First-principles data

* orthorhombic SrCu2Al3 (space group Cmcm), neutral missing strontium atom, 24-atom cell: optB88-vdW DOS near E_F (about ±0.4 eV) 0.316 states/eV per atom
* CaRu2Ga5 (space group C2/m): PET-MAD-S 1.6 (machine-learned potential) volume per atom 17.3 Å³ per atom
* thortveitite (scandium pyrosilicate) (space group C2/m), substitutional palladium on the scandium site, 1 in 8: SOGGA11 net magnetic moment of the simulation cell (spin only) 0.999 μB, largest single-site spin moment (m_max) 0.618 μB
* rhombohedral BiInMn2O6 (space group R3), substitutional arsenic on the bismuth site, 1 in 4: vdW-DF-C09 net magnetic moment of the simulation cell (spin only) 32 μB, largest single-site spin moment (m_max) 4.025 μB
* tetragonal TiNiCu2(001) surface (space group P4/nmm), 10.4 Å film: PBEsol DOS near E_F (about ±0.2 eV) 0.697 states/eV per atom
* ZrTe3 (space group P21/m), S substituting for Te (site 1 of 3), 1 in 24: r²SCAN+rVV10 substitution energy -0.73 eV
* La2PtAl (space group R3m), (11-20) surface, 13.6 Å film: optPBE-vdW (remark: doubtful: it includes the strain energy of another functional's geometry) surface energy 1.08 J m-2
* monoclinic LaRuRhSiP (space group C2): r2SCAN volume per atom 17.3 Å³ per atom
* monoclinic ordered In0.5Al0.5N (space group Cm), neutral missing indium atom (site 2 of 3), 32-atom cell: r2SCAN net magnetic moment of the simulation cell (spin only) 3 μB, largest single-site spin moment (m_max) 0.644 μB
* monoclinic Hf3ZrSe6Te2 (space group P2/m), neutral interstitial selenium, 24-atom cell: r²SCAN+D3(BJ) displacement d_max of the most displaced host atom 1.304 angstrom
* monoclinic Mg8Rh2Au (space group C2/m): HSE06 DOS near E_F (about ±0.4 eV) 0.288 states/eV per atom
* CaCo2B2N (space group I4/mmm), O substituting for N, 1 in 5: r2SCAN lattice parameter a 3.445 angstrom, cell length c 10.38 angstrom, mean dopant-site bond length (CN = 2) 1.563 angstrom, change in average atomic volume -0.271 %